Simulation summary

Cr5Ta3N4 (P4mm); DFT-HSE06; calculated band gap 0.00 eV
SrTa2Nb2O6 (strontium tantalum niobium oxide) (P4/mmm, No. 123); DFT-HSE06; calculated band gap 0.00 eV